DFT results

palladium tin selenide (Pd2SnSe3) (space group P-3), neutral helium interstitial (He_i), 36-atom host supercell
functional: r2SCAN meta-GGA
DOS within ~0.4 eV of E_F: 0.476 states/eV per atom

Mg3ScPt12 (space group P4/mmm), neutral Mg-on-Pt antisite (site 3 of 5), 32-atom cell
functional: DFT (PBEsol)
DOS within ~0.4 eV of E_F: 0.692 states/eV per atom

Mn2CrGeS6 (space group R3), neutral Cu interstitial, 30-atom cell, from the pure elements
functional: r2SCAN+rVV10
remark: doubtful: it includes the strain energy of another functional's geometry
ΔE_f: 0.09 eV

Fe2Pt6Ni intermetallic (space group Fmmm)
functional: PBEsol+DMFT
computed E_gap: 0.00 eV

La2PdCu3Al4 intermetallic (space group P-4m2), neutral lanthanum-on-copper antisite (La_Cu) (4-fold site), pure-element reservoirs, 40-atom supercell
functional: r2SCAN meta-GGA
ΔE_f: 1.31 eV

strontium magnesium zinc fluoride (SrMgZn2F8) (space group Cmmm), (100)-oriented surface, 10.1-Å-thick slab
functional: WC
electron affinity: 4.35 eV

Ba2Rh intermetallic (space group P-3m1)
functional: DFT (PBEsol)
G_H: 6.02 GPa
VRH-averaged elastic modulus E: 15.62 GPa
elastic constant C11: 31.40 GPa
elastic constant C12: 12.73 GPa
elastic constant C13: 7.66 GPa
elastic constant C33: 12.00 GPa

Ni5PdAgBi intermetallic (space group Amm2)
functional: PET-OMat-S (machine-learned potential)
θ_D from elastic constants: 287.8 K